We ran HSE06 on a (110)-oriented surface of chalcopyrite-type CuPN2 (N-terminated, with CuP beneath, from the bulk band edges) and found that its E_vac − E_VBM is 6.2 eV.

When the (001) surface of ZnScInS4 (space group Imma) (ending in half a plane of Zn over In2S4, from the bulk band edges) is calculated with r2SCAN, the E_vac − E_VBM is 6.6 eV.

We ran HSE06 on a (110)-oriented surface of SrInTaO5 (space group C2/c, #15) (O-terminated, with SrIn, O and O beneath, from the bulk band edges) and found that its E_vac − E_VBM is 6.8 eV.

When the (100) surface of Mg2TiO4 (space group P4122) (ending in half a plane of O over Mg3TiO4, 2 O and 2 Ti, from the bulk band edges) is calculated with HSE06, the E_vac − E_VBM is 8.0 eV.